| formula | symmetry | system | functional | formation enthalpy [eV atom⁻¹] | lab value |
|---|---|---|---|---|---|
| calcium chromium carbide (CaCrC) | P63/mmc, No. 194 | - | r2SCAN meta-GGA | 0.22 | - |
| europium copper selenide (Eu3Cu2Se4) | P-1, No. 2 | - | r2SCAN meta-GGA | -1.60 | - |
| Cd5Mn2Fe8Ga6S28 | P1, No. 1 | - | r2SCAN meta-GGA | -0.72 | - |
| LiMn2F9 | P321 | - | HSE06 hybrid DFT | -2.52 | - |
| manganese(II) fluoride (MnF2) | Pa-3, No. 205 | - | r²SCAN+U+rVV10 | -2.94 | MnF2 (P42/mnm): formation enthalpy -190 kcal/mol (298 K) |
| B3P3N8 | P31c, No. 159 | - | HSE06 hybrid DFT | -0.65 | - |
| Mn3Hg intermetallic | P-4m2, No. 115 | - | r2SCAN meta-GGA | 0.07 | - |
| YBiHfO5 | Pna21 | - | r²SCAN+rVV10 | -3.04 | - |
| TiMn2Rh intermetallic | P4/mmm, No. 123 | - | r2SCAN meta-GGA | -0.42 | - |
| CuNbO3 | R3c | - | r²SCANh | -2.12 | - |
| Sc2Si5Sb3 | R3m, No. 160 | non-spin-polarized | r²SCAN+rVV10 | -0.36 | - |
| NiZr2O5 | Pnma | - | r²SCAN+U | -3.06 | - |
| gallium molybdenum oxide (Ga2MoO6) | P63/mcm, No. 193 | - | r2SCAN meta-GGA | -1.85 | - |
| copper mercury tin oxide (Cu2HgSn2O4) | Pmn21, No. 31 | - | r²SCAN+rVV10 | -1.21 | - |
| silver hafnium oxide (Ag2Hf2O5) | P-1, No. 2 | non-spin-polarized | r2SCAN meta-GGA | -2.47 | - |
| CsRuO4(O2)Cl | P1 | - | r2SCAN meta-GGA | -0.87 | - |